Calculations on PtSe (No. 160) with DFT (PBEsol) (remark: without LO-TO splitting) yield a highest phonon wavenumber at q = 0 (without LO–TO splitting) of 240 cm-1.

With DFT (PBEsol), we obtain for hexagonal Li3P (at a pressure of 6 GPa) (remark: without LO-TO splitting) a highest phonon wavenumber at q = 0 (without LO–TO splitting) of 556 cm-1.

With rVV10, we obtain for ZrS3 (No. 11) (-1% uniaxial strain parallel to [100]) (remark: without LO-TO splitting) a highest phonon wavenumber at q = 0 (without LO–TO splitting) of 496 cm-1. Experiment gives unstrained ZrS3 (P21/m) a highest zone-centre phonon of 529 cm⁻¹ (298 K, Ag mode, Raman).

With BEEF-vdW, we obtain for Sr2AlNbO6 (I4/m) (remark: doubtful; without LO-TO splitting) a highest phonon wavenumber at q = 0 (without LO–TO splitting) of 804 cm-1.

Calculations on Cs2SeI4 (No. 139) (+3% (001) biaxial strain) with r2SCAN meta-GGA (remark: without LO-TO splitting) yield a highest phonon wavenumber at q = 0 (without LO–TO splitting) of 136 cm-1.

With r2SCAN meta-GGA, we obtain for stannite-type ZnCu2GeTe4 (-1.5% uniaxial strain parallel to [110]) (remark: without LO-TO splitting) a highest phonon wavenumber at q = 0 (without LO–TO splitting) of 225 cm-1.

With MACE-MPA-0 (machine-learned potential), we obtain for Pd3NbMg2 (No. 123) (+2% (100) biaxial strain) (remark: without LO-TO splitting) a highest phonon wavenumber at q = 0 (without LO–TO splitting) of 252 cm-1.

With DFT (PBEsol), we obtain for Al3Cu2 (No. 164) (+1% uniaxial strain parallel to [11-20]) (remark: without LO-TO splitting) a highest phonon wavenumber at q = 0 (without LO–TO splitting) of 356 cm-1.

With r2SCAN meta-GGA, we obtain for Zn3Hg2SSe4 (No. 160) (remark: without LO-TO splitting) a highest phonon wavenumber at q = 0 (without LO–TO splitting) of 313 cm-1.

With MACE-MPA-0 (machine-learned potential), we obtain for RhCoZr2 (No. 123) (remark: without LO-TO splitting) a highest phonon wavenumber at q = 0 (without LO–TO splitting) of 198 cm-1.

Calculations on Ca2Sr2IBr7 (No. 8) with r2SCAN+D3(BJ) (remark: without LO-TO splitting) yield a highest phonon wavenumber at q = 0 (without LO–TO splitting) of 216 cm-1.

Calculations on B3N2P (No. 119) (at a pressure of 6 GPa) with DFT (PBEsol) (remark: without LO-TO splitting) yield a highest phonon wavenumber at q = 0 (without LO–TO splitting) of 1055 cm-1.

With r2SCAN meta-GGA, we obtain for Co3Mo (No. 194) (fixed MoRh3 cell) (remark: doubtful; without LO-TO splitting) a highest phonon wavenumber at q = 0 (without LO–TO splitting) of 182 cm-1.

Calculations on Ag2CdSnS4 (Pm) with GAM (remark: without LO-TO splitting) yield a highest phonon wavenumber at q = 0 (without LO–TO splitting) of 342 cm-1.

Calculations on Y2RuNiZn (Imm2) with MACE-MPA-0 (machine-learned potential) (remark: without LO-TO splitting) yield a highest phonon wavenumber at q = 0 (without LO–TO splitting) of 190 cm-1.

With HSE06+D3(BJ), we obtain for CH2N4 (P1) (at 4 GPa) (remark: without LO-TO splitting) a highest phonon wavenumber at q = 0 (without LO–TO splitting) of 3370 cm-1.

With HSE06 hybrid DFT, we obtain for GaIrSc (No. 187) (remark: without LO-TO splitting) a highest phonon wavenumber at q = 0 (without LO–TO splitting) of 254 cm-1.

Calculations on Sc2CH2 (No. 164) with PET-OMat-S (machine-learned potential) (remark: without LO-TO splitting) yield a highest phonon wavenumber at q = 0 (without LO–TO splitting) of 1135 cm-1.

With r2SCAN meta-GGA, we obtain for perovskite LuLaO3 (remark: without LO-TO splitting) a highest phonon wavenumber at q = 0 (without LO–TO splitting) of 634 cm-1.

Calculations on Zn4S2SeTe (No. 38) with HSE06 hybrid DFT (remark: without LO-TO splitting) yield a highest phonon wavenumber at q = 0 (without LO–TO splitting) of 289 cm-1.

With PET-OMAD-S (machine-learned potential), we obtain for InVNbC (No. 164) (remark: without LO-TO splitting) a highest phonon wavenumber at q = 0 (without LO–TO splitting) of 692 cm-1.

With r2SCAN meta-GGA, we obtain for Au2HgPbTe4 (I-42m) (on the lattice of Au2HgGeTe4) (remark: without LO-TO splitting) a highest phonon wavenumber at q = 0 (without LO–TO splitting) of 161 cm-1.

With r2SCAN meta-GGA, we obtain for Mg3Cd2HgS6 (P3m1) (remark: without LO-TO splitting) a highest phonon wavenumber at q = 0 (without LO–TO splitting) of 393 cm-1.

Calculations on CdZnFe2Ti8 (No. 139) (-0.75% uniaxial strain parallel to [001]) with PET-OMat-S (machine-learned potential) (remark: without LO-TO splitting) yield a highest phonon wavenumber at q = 0 (without LO–TO splitting) of 331 cm-1.